[HSE06 (relaxed in HSE06) + transition-state theory with r²SCAN prefactors] oxygen vacancy (V_O) in amorphous indium gallium zinc oxide with In:Ga:Zn = 2:3:1, sample #3, 174 atoms (remark: a learned potential made the glass; not checked against measurements): log10 of the defect's diffusivity in cm²/s (at 100 °C, Fermi level at the conduction band minimum, with trapping at charge 0) = -20.6, log10 of the defect's diffusivity in cm²/s (at 200 °C, Fermi level at the conduction band minimum, with trapping at charge 0) = -16.8, log10 of the defect's diffusivity in cm²/s (at 300 °C, Fermi level at the conduction band minimum, with trapping at charge 0) = -14.4, log10 of the defect's diffusivity in cm²/s (at 400 °C, Fermi level at the conduction band minimum, with trapping at charge 0) = -12.8